| compound | method | remark | enthalpy change of the reaction at 298 K [kJ mol⁻¹] |
|---|---|---|---|
| gas-phase ligand exchange Ti(CH3)CpCl2 + Al(CH3)3 → Ti(CH3)2CpCl + Al(CH3)2Cl | PW6B95-D3(BJ)//ωB97X-D3(BJ) | not checked against measurements | 16.2 |
| gas-phase formation of Rh(CH3CH2O)F5 and HF from RhF6 and CH3CH2OH by protonolysis | PW6B95-D3(BJ)//ωB97X-D3(BJ) | the same calculation in ωB97M-V missed its lab check on transition metals' reaction enthalpies; spin-contaminated; a ground state's spin is unsure; a species has a lower, rearranged form | -136.3 |
| gas-phase oxidative addition IrCp + HI → IrHCpI | r2SCAN-D4//ωB97X-D3(BJ) | the same calculation in ωB97M-V missed its lab check on transition metals' reaction enthalpies; strong spin-orbit coupling is left out | -384.2 |
| gas-phase formation of MoO(OOH)F3 and HF from MoOF4 and H2O2 by protonolysis | PBE0-D3(BJ)//ωB97X-D3(BJ) | the same calculation in ωB97M-V missed its lab check on transition metals' reaction enthalpies | 6.2 |